DFT results

Ag8Ba3Ga3 in P-1, Ba-site Ca (CaBa) (17-fold site), 1 in 6 | HSE06 | electronic DOS in a window of about ±0.4 eV centered on the Fermi energy: 0.405 states/eV per atom